Simulation summary

- MoPt2-type VPt2: r²SCAN K_0 240 GPa
- Ag2CdSiTe3Se (space group P1): r2SCAN+rVV10 K_0 43 GPa
- Sc2IrO6 (space group P4_2/mnm): r²SCAN K_0 195 GPa
- W2TeSe3 (space group P3m1): r2SCAN+rVV10 K_0 50 GPa
- In4Bi3P (space group P-43m): r2SCAN+rVV10 K_0 43 GPa
- β-Ge3N4 (space group P6_3/m): r²SCAN K_0 199 GPa; vs experiment: bulk modulus = 218 GPa (β)
- kesterite Ag2ZnGeS4 (space group I-4): r²SCAN K_0 66 GPa
- Eu3CdO (space group Pm-3m): r²SCAN K_0 47 GPa
- Ba2P2TeO9 (space group P-1): r2SCAN+rVV10 K_0 57 GPa
- SrCu2Sn2 (space group C2/m): r²SCAN K_0 61 GPa
- CaLa2Ag4Al7 (space group Immm): r²SCAN K_0 76 GPa
- NbFe6Ge6 (space group P6/mmm): r²SCAN K_0 148 GPa
- Mg2BiN (space group Imma): r2SCAN+rVV10 K_0 76 GPa
- Mn3AlC (space group Pm-3m): r²SCAN K_0 117 GPa
- CeNiBC (space group P4/nmm): r²SCAN K_0 136 GPa
- CuCrRhSe4 (space group Imma): r²SCAN K_0 90 GPa
- MnScO3 (space group P6_3cm): r²SCAN K_0 191 GPa
- Sc2Tc3Fe (space group P6_3/mmc): r²SCAN K_0 173 GPa
- Cd5TeS4 (space group I-4m2): r²SCAN K_0 56 GPa
- ZnMn11O16 (space group C222): r2SCAN+U K_0 145 GPa
- TaPd (space group P4/nmm): r²SCAN K_0 221 GPa
- RhCu3H (space group Imma): r²SCAN K_0 178 GPa
- MgSc2S4 thiospinel: r²SCAN K_0 76 GPa
- Cs4InI5 (space group I4): r2SCAN+rVV10 K_0 11 GPa
- Nd2MnGa6 (space group Fm-3m): r²SCAN K_0 76 GPa
- MgMnTi2O6 (space group R3): r2SCAN+U K_0 177 GPa
- InAsS (space group Pnma): r2SCAN+rVV10 K_0 23 GPa
- Y4Ga2O9 (space group P2_1/c): r²SCAN K_0 135 GPa
- HfAl4C4 (space group P-3m1): r²SCAN K_0 188 GPa
- Mn2Co21B6 (space group Fm-3m): r²SCAN K_0 202 GPa
- Mg2Pt3O8 (space group P63mc): r²SCAN K_0 145 GPa
- Nb3SiC (space group Cmcm): r²SCAN K_0 231 GPa